NiRuNbHf in P4mm by HSE06 (remark: doubtful: it includes the strain energy of another functional's geometry) => E_f -0.4 eV per atom
ordered W0.5Mo0.5SSe in P-6m2 by r²SCAN+D3(BJ) => V/N 19 Å³ per atom